Formula; Space group; System; Theory; Remark; Result
glassy Ga2O3; -; one H2 molecule, at one cell's lowest site, centred 2.66 Å from the nearest atom of the undisturbed glass, closest contact H to O 2.35 Å; rev-vdW-DF2 on r2SCAN+rVV10 geometries; "not checked against measurements; a learned potential made the glass; for the intact gas, which may also react with the glass"; solution energy (from the free gas, negative if bound) -0.07 eV
amorphous HfO2 with 6.7 OH per nm²; -; "HfCl4 adsorbed on a full inhibitor layer of butylamine (bound by BuNH2 + OH* → C4H10N* + H2O; 4.2 per nm²), less one molecule per cell,, 1.19 nm² cell, gas at 10 Pa"; transition-state theory on rev-vdW-DF2//r2SCAN+rVV10; "not checked against measurements; one patch of a glass that a learned potential made; with estimated vibrations"; log10 of the equilibrium fractional coverage by the intact molecule, ignoring reactions (250 °C) 0.0
Ni3Si; Pm-3m, #221; (111) top surface, current in that plane and perpendicular to [10-1], single crystal with fully diffuse surfaces; r2SCAN + a Boltzmann size-effect model; "not checked against measurements; its bulk resistivity comes from a calculation that missed its lab check"; "square-wire resistivity at 295 K (5 nm wide) 91.3 μΩ cm; square-wire resistivity at 295 K (10 nm wide) 62.9 μΩ cm; square-wire resistivity at 295 K (20 nm wide) 48.7 μΩ cm"
formation of P(O)(OH)2(OGe(OH)3) and Si(OH)4 from H3PO4 and Si(OH)3(OGe(OH)3) in water; -; undissociated molecules at 1 mol/L in pure water, no explicit solvent; DLPNO-CCSD(T)/CBS//B3LYP-D4 plus ωB97M-V/SMD solvation; checked against only a few measurements; Gibbs energy of reaction at 25 °C 2.0 kJ/mol
gaseous Ir(OMe)3; -; name: trimethoxoiridium; ωB97X-D3(BJ); -; "Ir-O distance (center to ligand) 1.838 Å; O-Ir-O angle 120 degrees"
Si nitride Si-N scission by H2SO4 (Si(NH2)3-NHSiH3 cluster, aqueous phase); -; 3 further explicit waters, etchant at 1 mol/L, its parts already together, associative path; LC-ωPBE-D3(BJ)/SMD//B3LYP-D4; "this method missed its lab check; the change with temperature is unreliable; probably overstates the barrier, as another protonated group would leave first; ωB97M-V's Si-N barriers are far below those from measured etch rates"; "log10 of the Eyring rate per bond in s⁻¹ (80 °C, 1 mol/L of preassociated etchant) 3.6; log10 of the Eyring rate per bond in s⁻¹ (160 °C, 1 mol/L of preassociated etchant) 5.4"
gas-phase reaction VOCl3 + H2O → VOCl2(OH) + HCl; -; -; CCSD(T)//PBE0-D3(BJ); not checked against measurements; reaction enthalpy at 298 K 3.0 kJ/mol
glassy ZrSiO4; -; reaction Zr-O + H2O → Zr-OH + H-O of one molecule with one Zr-O bond, at one 2.12 Å bond picked as typical, with the attacked Zr bonded to 7 O, and the leaving O to 3 Zr at angles of 109° and 132° to the bond; r2SCAN on r2SCAN+rVV10 geometries; "the same calculation in r2SCAN+rVV10 missed its lab check on reaction energies; a learned potential made the glass; other bonds change too; the search is unsure in glasses with a metal; the attacked bond doesn't fully break; includes a lasting rearrangement of the glass"; reaction energy (from the free gas and the empty glass, negative if favourable) 0.36 eV